Q: What does r2SCAN-D4//ωB97X-D3(BJ) give for the gas-phase dissociation MnCp(CO)(NH3) → MnCp(NH3) + CO (remark: not checked against measurements; a ground state's spin is unsure)?
A: The BDE at 0 K is 1.72 eV.

Q: What does r2SCAN+rVV10 give for the ligand transfer F* + SiCl3(CH3) → Cl* + SiFCl2(CH3), which hands Cl to a top Zn atom (originally bonded to 5 F) on (110)-oriented ZnF2 surface (A = 1.65 nm² per surface cell)?
A: The Cl-Zn separation at the saddle point (bond formed in the reaction) is 2.39 Å, the Si-F separation at the saddle point (bond formed in the reaction) is 2.01 Å, the r(Si-Cl) at the TS, bond broken is 2.24 Å and the lower bound on the barrier's imaginary frequency along the reaction coordinate at the transition state is 70 1/cm.

Q: What does r2SCAN-D4//ωB97X-D3(BJ) give for the gas-phase protolysis SiH2FN(CH3)2 + HF → SiHF2N(CH3)2 + H2 (remark: the same calculation in ωB97M-V missed its lab check on activation energies)?
A: The ΔH‡ (298 K, singlet path, vs. separated reactants) is 77.7 kJ/mol.

Task: estimate the r2SCAN result for an O atom (bonded to 2 Ga and 1 Zn at 1.81 to 2.03 Å) in a-In–Ga–Zn–O with cation ratio In:Ga:Zn = 3:2:1 (non-defective cell, melt-quench realization 8) (remark: such values missed their lab check; a learned potential made the glass).
Answer: C_Q(¹⁷O) 5.24 MHz and EFG asymmetry parameter η 0.45

Q: What does HISS + transition-state theory with a kT/h prefactor give for an O vacancy near the amorphous SiO2/β-Ga2O3(-201) interface (6.1 Å into the β-Ga2O3 from interface 1, total charge +1, reaction: H in the O vacancy → the vacancy + H on a nearby anion) (remark: one path at one site in one model; not checked against measurements)?
A: The log10 of the forward rate constant (s⁻¹) from the ZPE-corrected barrier at 125 °C is -11.8, the log10 of the forward rate constant (s⁻¹) from the ZPE-corrected barrier at 400 °C is -1.5, the log10 kr (s⁻¹, ZPE-corrected, T = 125 °C) is 0.7 and the log10 kr (s⁻¹, ZPE-corrected, T = 400 °C) is 5.9.

Task: estimate the r2SCAN result for an O atom (bonded to 4 In; 3.77 Å from the defect) at interstitial H (charge +1; as a hydroxyl; nearest metals In at 2.4 Å, In at 2.6 Å, In at 2.7 Å, In at 2.9 Å and In at 3.0 Å) in amorphous In2O3 (remark: not checked against measurements; a learned potential made the glass; without the cell's charged background, about 0.2 eV higher per unit of positive charge; with the core hole its sign may differ).
Answer: initial-state contribution to the O 1s binding energy shift from the average over O atoms in the defect-free film 0.14 eV and initial-state O 1s core-level binding energy shift relative to the same atom in the defect-free structure 0.03 eV

Q: What does LAK on r2SCAN geometries give for an O atom (neighbours Zn at 2.01 Å (which has 4 O), In at 2.09 Å (5 O), Zn at 2.15 Å (5 O), In at 2.15 Å (5 O); 2.88 Å from the defect) at interstitial H (charge -1; as H on metal; nearest metals In at 1.8 Å, In at 1.9 Å, Zn at 2.8 Å, Ga at 2.9 Å and Zn at 3.2 Å) in amorphous In-Ga-Zn oxide (In:Ga:Zn = 5:1:3) (remark: such values missed their lab check; a learned potential made the glass; usually not the lowest form at this charge)?
A: The C_Q(¹⁷O) is -2.07 MHz and the EFG asymmetry parameter η is 0.68.

Task: estimate the RPBE on r2SCAN+rVV10 geometries result for a wurtzite Zn0.67Mg0.33O(0001) capacitor with Ti(0001) electrodes under short-circuit boundary conditions (8-cation-layer film, minority cations ordered in zigzag chains, hcp-Ti electrodes strained to the film lattice, monodomain) (remark: not checked against measurements; an electrode reconstructed; an interface reacted; a band edge is near the Fermi level in r2SCAN+rVV10, so carriers may spill into the film).
Answer: normal component of the electric field within the film (negative if directed against the polarisation) 1.3 MV/cm

Q: What does r2SCAN give for an O atom (bonded to 3 In; to 4 In without the defect; 3.73 Å from the defect) at interstitial H (charge -1; as a hydroxyl; nearest metals In at 2.7 Å, In at 2.7 Å, In at 2.9 Å, In at 3.3 Å and In at 3.3 Å) in amorphous In-Zn oxide (In:Zn = 5:1) (remark: not checked against measurements; a learned potential made the glass; metals trap two of the electrons, and in HSE06 such forms are almost never as stable as charge +1; includes a lasting rearrangement of the glass; without the cell's charged background, about 0.2 eV higher per unit of positive charge; with the core hole its sign may differ)?
A: The initial-state contribution to the O 1s binding energy shift from the average over O atoms in the defect-free film is 0.07 eV and the initial-state O 1s core-level binding energy shift relative to the same atom in the defect-free structure is 0.17 eV.

Task: estimate the r2SCAN result for an extra Ru atom in amorphous W2N (relaxed from the largest voids, mean over sites) (remark: this method missed its lab check; a learned potential made the glass; a lower path may be missing; an estimate, as the glass settled further at some sites; single hops understate the barrier to diffusion).
Answer: E_sol(TS) of the lowest-barrier hop, ref. bulk Ru 2.21 eV

Q: What does ωB97M-V//r2SCAN+rVV10 give for the reaction Y* + F* + HNMe2(g) → Y(NMe2)* + HF(g) at a top Y atom (originally bonded to 3 O and 3 F) on fluorinated bixbyite Y2O3(111), with 3.1 F per nm² (1.94 nm² cell) (remark: not checked against measurements)?
A: The reaction energy of the ligand's uptake is 1.99 eV.

Q: What does r2SCAN give for an O atom (bonded to 4 Zn; 3.17 Å from the defect) at an O vacancy holding one H (charge +1; as H on metal; the missing O was bonded to 1 In and 3 Zn; nearest metals Zn at 1.8 Å, In at 2.1 Å, Zn at 2.5 Å, Zn at 2.6 Å and Zn at 2.9 Å) in amorphous indium-zinc oxide (1:3 In:Zn) (remark: such values missed their lab check; a learned potential made the glass)?
A: The C_Q(¹⁷O) is -2.01 MHz and the EFG asymmetry parameter η is 0.08.